Al$_8$Cu$_3$Co$_3$ (P-1, No. 2), V$_{Co}^{×}$ defect (13-fold site), 28 atoms per supercell / SOGGA11 (remark: doubtful: the average over energy may be far from the value at the Fermi level itself, and can even change the other way) / D(E) averaged from about 0.4 eV below to about 0.4 eV above E$_F$: 0.377 states/eV per atom
Zr6CO2 (P-31m), (10-10) surface, 9.7 Å film / r2SCAN+rVV10 (remark: doubtful: it includes the strain energy of another functional's geometry) / surface energy: 1.9 J/m2
W$_5$Ta$_3$C$_3$N$_5$ (Pm, No. 6) / r2SCAN+SOC / D(E) averaged from about 0.4 eV below to about 0.4 eV above E$_F$: 0.407 states/eV per atom
Pb$_2$MgS$_2$Se (P3m1, No. 156), V$_{S}^{×}$ defect (next to 3 Mg and 3 Pb), vs. pure elements, 24 atoms/cell / HSE06 / defect formation enthalpy ΔH$_f$: 2.7 eV